[DD-RSH-CAM] hafnium(IV) oxide [Pca2₁], copper atom occupying a hafnium lattice site (Cu_Hf) (remark: less sure for a partly filled d or f shell; this method missed its lab check): (+/2−) transition level above the valence band = 1.84 eV, (+/2−) transition level below the conduction band = 5.27 eV, (2−/3−) triple acceptor level above the valence band = 5.66 eV, (2−/3−) triple acceptor level below the conduction band = 1.44 eV
[HSE06 on r2SCAN geometries] an extra In atom in amorphous SiOₓ with x = 1.5, mean over cells' lowest sites (remark: not checked against measurements; the glass is a bond-switching model; a charge between them is left out, as it didn't stay on the guest; inside a band): (3+/+) transition level above the valence band = -0.36 eV
[r2SCAN] cubic diamond (carbon), defect pair of a substitutional oxygen atom and a substitutional aluminum atom (O_C–Al_C), in its lowest form at each charge: (+/0) donor level above the valence band = 0.52 eV, pressure coefficient of the energy separation from the VBM up to the (+1/0) level = 6 meV/GPa, pressure coefficient of EC − ε(+1/0) = 0 meV/GPa
[HSE06 + a hydrogenic model with r2SCAN's band mass] In3AlAs4 [P-43m], interstitial Zn, an ordered alloy (remark: a lower state may be missing; spin-orbit coupling matters here, and is left out; this method missed its lab check): (2+/+) double donor level above the valence band = 1.01 eV, (2+/+) double donor level below the conduction band = 0.02 eV, (+/0) donor level above the valence band = 1.04 eV, (+/0) donor level below the conduction band = 0.00 eV
[r2SCAN+rVV10 + spin-orbit coupling] Mo substituting for Te beside an empty Te site in the other Te sublayer of an unsupported 2H-MoTe₂ monolayer (remark: such values missed their lab check): (0/−) acceptor level above the valence band = 0.79 eV, (0/−) acceptor level below the conduction band = 0.24 eV, (0/-1) charge transition level relative to the vacuum level = -4.15 eV, (−/2−) double acceptor level above the valence band = 1.23 eV, (−/2−) double acceptor level below the conduction band = -0.19 eV, (-1/-2) charge transition level relative to the vacuum level = -3.72 eV
[HSE06 on r2SCAN geometries] Y_i in CDO (SiCOH), CH3/Si = 2/3, mean over cells' lowest sites (remark: not checked against measurements; the glass is a bond-switching model): (2+/+) double donor level above the valence band = 2.23 eV, (+/0) donor level above the valence band = 5.62 eV
[r2SCAN] wurtzite GaN [P63mc], As on N's site next to a vacancy of N, in its lowest form at each charge (remark: its two charges lie on unlike sites or axes; not checked against measurements): (+/0) donor level above the valence band = 2.07 eV, pressure coefficient of the energy separation from the VBM up to the (+1/0) level = -10 meV/GPa, pressure coefficient of EC − ε(+1/0) = 46 meV/GPa
[r2SCAN with HSE06 band edges + a hydrogenic model with r2SCAN's band mass] germanium-I, interstitial potassium (Kᵢ) (remark: an unsure finite-size correction; a lower state may be missing; spin-orbit coupling matters here, and is left out; too shallow, from the light mass at Γ; this method missed its lab check): (+/0) donor level above the valence band = 0.76 eV, (+/0) donor level below the conduction band = 0.00 eV
[HSE06] α-aluminum(III) oxide [R3̄c], interstitial nitrogen (Nᵢ) (remark: a lower state may be missing; the host's gap may be too narrow; this method missed its lab check): (3+/0) transition level above the valence band = 2.41 eV, (3+/0) transition level below the conduction band = 5.70 eV, (0/−) acceptor level above the valence band = 3.84 eV, (0/−) acceptor level below the conduction band = 4.27 eV
[r2SCAN with HSE06 band edges] beta-carborundum, interstitial potassium (Kᵢ) (remark: a lower state may be missing): (+/0) donor level above the valence band = 2.09 eV, (+/0) donor level below the conduction band = 0.14 eV
[DD-r2SCAN] 2H-aluminium nitride, defect pair of interstitial hydrogen and an oxygen atom occupying a nitrogen lattice site (Hᵢ–O_N), in its lowest form at each charge (remark: the pair may not be bound; not checked against measurements): (2+/0) transition level above the valence band = 2.89 eV, pressure coefficient of the energy separation from the VBM up to the (+2/0) level = -8 meV/GPa, pressure coefficient of EC − ε(+2/0) = 52 meV/GPa
[r2SCAN+rVV10 with HSE06 band edges] As1 Ge1 Se1 [Pnna], fluorine atom occupying a selenium lattice site (F_Se) (remark: a charge may not be stable; this method missed its lab check): (+/0) donor level above the valence band = 1.17 eV, (+/0) donor level below the conduction band = 1.10 eV, (0/−) acceptor level above the valence band = 1.21 eV, (0/−) acceptor level below the conduction band = 1.06 eV